First-principles data

According to r2SCAN+rVV10, the reaction [C4H7O2]* + Hf(NMe2)4 → NMe2* + [C4H7O2]Hf(NMe2)3* (Hf(NMe2)4 = tetrakis(dimethylamido)hafnium) at a full inhibitor layer of butanoic acid (bound by nPrCOOH → C4H7O2* + ½ H2; 6.1 per nm²) on bare copper(111) (in-plane cell area 1.48 nm²) (remark: not checked against measurements; a surface atom is drawn up, over an unknown barrier; from a constrained structure, not a true saddle) has a ΔE‡ relative to the separated reactants of 3.10 eV and a barrier height measured from the adsorbed state of 3.70 eV. At the optB88-vdW//r2SCAN+rVV10 level, the reaction O-H* + HfCl4 → O-HfCl3* + HCl at a full inhibitor layer of aniline (bound by aniline + OH* → C6H6N* + H2O; 4.6 per nm²), less one molecule per cell, on hydroxylated monoclinic HfO2(-111), with 2.3 terminal OH and 2.3 bridging OH per nm² (1.31 nm² cell) (remark: not checked against measurements) shows a ΔE‡ relative to the separated reactants of 0.29 eV, a barrier height measured from the adsorbed state of 1.05 eV, a change in transition-state energy on inhibition, inhibited minus uninhibited, most favourable site on each surface of 2.46 eV, an energy of the adsorbed products relative to the separated reactants of 0.23 eV and a reaction energy including product desorption, relative to the separated reactants of -0.32 eV. At the transition-state theory on HSE06-D3(BJ)//r2SCAN+rVV10 level, the reaction MoOCl4 → MoOCl4* (with its Mo=O added across a bond of the surface's Si, which opens) on α-cristobalite SiO2(101) with 4.9 OCH3 per nm² (1.63 nm² cell, gas at 10 Pa) (remark: r2SCAN+rVV10 missed its lab check on sticking probabilities; with estimated vibrations) shows a log10 of the first-order rate constant for reaction of the adsorbed species, in s⁻¹, at 250 °C of -19.3. At the r2SCAN+rVV10 level, HfI4 adsorbed on a full inhibitor layer of bis(dimethylamino)dimethylsilane (bound by SiMe2(NMe2)2 → SiC6H17N2* + ½ H2; 1.9 per nm²), less one molecule per cell, on bare ruthenium(0001) (in-plane cell area 1.57 nm²) shows a minimum I(molecule)–Ru(surface) distance of 2.71 Å, a minimum Hf(molecule)–Ru(surface) distance of 2.43 Å, a Δz of the precursor's Hf from the undisturbed layer's top heavy atom, positive above it of -2.5 Å and a Bader net charge of the adsorbate of -0.17 e. At the transition-state theory on r2SCAN+rVV10 level, the reaction C4H9S* + H* → BuSH at a full inhibitor layer of butanethiol (bound by BuSH + OH* → C4H9S* + H2O; 5.8 per nm²) on hydroxylated (0001) surface of hexagonal La2O3 with 10.0 OH groups per nm² (in-plane cell area 1.20 nm²) (remark: this method missed its lab check on layers' densities and losses; the slab has a lower form; the surface has many forms, and lower ones may exist) shows a log10 k_des (k_des in s⁻¹) for the gaseous product at 250 °C of 10.4. According to transition-state theory on r2SCAN+rVV10, MoO2Cl2 adsorbed on a full inhibitor layer of 2,2,6,6-tetramethyl-3,5-heptanedione (enol) (bound by Hthd → C11H19O2* + ½ H2; 1.7 per nm²) on clean TiN(100) (in-plane cell area 1.78 nm²) (remark: not checked against measurements; it binds more strongly between the inhibitors; its electronic state is in doubt; the adsorbed precursor is ionized, so this holds only at about one per cell; with estimated vibrations) has an Arrhenius E_a for molecular desorption at 400 °C of 1.38 eV, a log₁₀ of the Arrhenius prefactor for desorption of the intact molecule, in s⁻¹, at 400 °C of 16.4, a log10(k_des/s⁻¹) for molecular desorption at 250 °C of 3.1, a log10(k_des/s⁻¹) for molecular desorption at 400 °C of 6.1 and a log10(k_des/s⁻¹) for molecular desorption at 550 °C of 7.9. At the transition-state theory on rev-vdW-DF2//r2SCAN+rVV10 level, H2 adsorbed on wurtzite CoO(0001) with 5.7 bridging OH per nm² (a model of cobalt's native oxide), carrying the product of MoO2Cl2 → MoO2Cl* + Cl* (lateral cell area 1.40 nm², under 10 Pa of gas) (remark: not checked against measurements; this method nearly closes the oxide's gap) shows a log10 θ_eq of the intact molecule at 250 °C, neglecting reactions of -7.9. At the transition-state theory on optB88-vdW//r2SCAN+rVV10 level, HfCl4 adsorbed on a full inhibitor layer of butylphosphonic acid (bound by BuPO3H2 → PC4H10O3* + ½ H2; 4.8 per nm²), less one molecule per cell, on bare platinum(111) (in-plane cell area 1.67 nm²) (remark: not checked against measurements; the reference layer relaxed to a lower form; with estimated vibrations) shows an Arrhenius E_a for molecular desorption at 250 °C of 2.33 eV, a log10(k_des/s⁻¹) for molecular desorption at 150 °C of -10.5, a log10(k_des/s⁻¹) for molecular desorption at 250 °C of -5.2 and a log10(k_des/s⁻¹) for molecular desorption at 350 °C of -1.6. At the transition-state theory on optB88-vdW//r2SCAN+rVV10 level, the reaction Ru(dmbd)(CO)3 → Ru(dmbd)(CO)2* + CO* (Ru(dmbd)(CO)3 = tricarbonyl(2,3-dimethylbutadiene)ruthenium) on bare NiSi(010), in the setting Pnma, whose b is the shortest axis (1.13 nm² cell, gas at 10 Pa) (remark: r2SCAN+rVV10 missed its lab check on sticking probabilities; a lower, reacted state exists; includes a rearrangement of the surface; the slab has a lower form) shows an E_a(from adsorbed state, 250 °C) in the Arrhenius rate law of 0.47 eV, a log10 of the first-order rate constant for reaction of the adsorbed species, in s⁻¹, at 250 °C of 10.8 and a log10 of the site-normalized forward reaction rate in s⁻¹ at 250 °C, treating the reaction as irreversible of 4.1. According to r2SCAN+rVV10, the reaction C2H5O* → C2H4O + H* at a full inhibitor layer of ethanol (bound by EtOH → C2H5O* + ½ H2; 5.9 per nm²) on bare molybdenum(110) (in-plane cell area 1.54 nm²) has a d_TS(C–H) of the bond cleaved in the reaction of 1.55 Å and a minimum possible magnitude of the transition state's imaginary frequency of 1006 1/cm. At the HSE06-D3(BJ)//r2SCAN+rVV10 level, HfCl4 adsorbed on a full inhibitor layer of (dimethylamino)trimethylsilane (bound by SiMe3(NMe2) + H* → SiC3H9* + C2H7N; 2.8 per nm²) on hydroxylated wz-ZnO(0001) slab with a bridging OH surface density of 5.6 nm⁻² (in-plane cell area 1.44 nm²) (remark: not checked against measurements; it binds more strongly between the inhibitors; the polar slab has an unscreened field) shows an adsorption energy for molecular (undissociated) adsorption, negative if favorable of -0.43 eV. According to transition-state theory on HSE06-D3(BJ)//r2SCAN+rVV10, the reaction MoH2(C5H5)* + H2 → MoH3(C5H5)* + H* (with that H on an atom that held the fragment) on amorphous WO3 with 4.1 OH per nm² (a model of tungsten's native oxide), carrying the product of O-H* + MoCp2H2 → O-MoH2(C5H5)* + CpH (1.46 nm² cell, gas at 10 Pa) (remark: not checked against measurements; a higher saddle may lie on the way; an unconfirmed saddle; its electronic state is in doubt; one patch of a glass that a learned potential made; the product can fall back, so it assumes a further step that takes 1 s) has a lg(r_net / s⁻¹) per site, competing pathways excluded, T = 150 °C of -6.2, a lg(r_net / s⁻¹) per site, competing pathways excluded, T = 250 °C of -6.4, a lg(r_net / s⁻¹) per site, competing pathways excluded, T = 350 °C of -7.0 and a lg(r_net / s⁻¹) per site, competing pathways excluded, T = 450 °C of -7.5. At the optB88-vdW//r2SCAN+rVV10 level, H2 adsorbed on Cu2O(100) with 5.6 bridging OH per nm² (a model of copper's native oxide), carrying the product of Ru(chd)(CO)3 → Ru(chd)(CO)2* + CO (in-plane cell area 1.43 nm²) (remark: not checked against measurements) shows an adsorption energy for molecular (undissociated) adsorption, negative if favorable of -0.11 eV. At the rev-vdW-DF2//r2SCAN+rVV10 level, the reaction Ru(tmm)(CO)3 → Ru(tmm)(CO)2* + CO* (Ru(tmm)(CO)3 = tricarbonyl(trimethylenemethane)ruthenium) at a full inhibitor layer of (dimethylamino)trimethylsilane (bound by SiMe3(NMe2) → SiC3H9* + C2H6N*; 1.2 per nm²), less one molecule per cell, on W(110), with half a layer of O in threefold hollows (2×1) (1.70 nm² cell) (remark: not checked against measurements; other bonds change too) shows an energy of the adsorbed products relative to the separated reactants of -0.40 eV. According to rev-vdW-DF2//r2SCAN+rVV10, the reaction C6H6N* + H2 → aniline + H* at a full inhibitor layer of aniline (bound by aniline + OH* → C6H6N* + H2O; 2.7 per nm²) on model native oxide of Mo: a-MoO3, 4.1 OH nm⁻² (in-plane cell area 1.46 nm²) (remark: r2SCAN+rVV10 missed its lab check on layers' densities and losses; a structure isn't fully relaxed; one patch of a glass that a learned potential made) has a reaction energy including product desorption, relative to the separated reactants of 1.18 eV and a desorption energy of the gaseous by-product of 0.73 eV. At the r2SCAN+rVV10 level, the reaction Si-H* + Hf(NEtMe)4 → Si-NEtMe* + HfH(NEtMe)3 (Hf(NEtMe)4 = tetrakis(ethylmethylamido)hafnium) on Si(110) slab with one H adsorbed on each Si atom of the top layer (in-plane cell area 1.25 nm²) (remark: not checked against measurements) shows a reaction energy including product desorption, relative to the separated reactants of 0.67 eV. According to transition-state theory on ωB97M-V//r2SCAN+rVV10, the reaction [C5H7O2]* + Hf(NMe2)4 → NMe2* + [C5H7O2]Hf(NMe2)3* (Hf(NMe2)4 = tetrakis(dimethylamido)hafnium) at a full inhibitor layer of acetylacetone (enol) (bound by Hacac + OH* → C5H7O2* + H2O; 3.6 per nm²) on amorphous Al2O3 surface bearing 7.2 OH groups per nm² (lateral cell area 1.11 nm², under 10 Pa of gas) (remark: not checked against measurements; from a constrained structure, not a true saddle; one patch of a glass that a learned potential made; the product can fall back, so it assumes a further step that takes 1 s; the slab has a lower form; the top may be a constrained point on the way into the layer; with estimated vibrations) has a lg(r_net / s⁻¹) per site, competing pathways excluded, T = 150 °C of -22.3. At the r2SCAN+rVV10 level, MoO2Cl2 adsorbed on a full inhibitor layer of (dimethylamino)trimethylsilane (bound by SiMe3(NMe2) → SiC5H14N* + ½ H2; 2.0 per nm²), less one molecule per cell, on bare Rh(111) (0.99 nm² cell) (remark: r2SCAN+rVV10's magnetism here may be an artefact) shows a minimum Mo(molecule)–Rh(surface) distance of 2.64 Å, a Δz of the precursor's Mo from the undisturbed layer's top heavy atom, positive above it of -2.6 Å and a Bader net charge of the adsorbate of -0.78 e.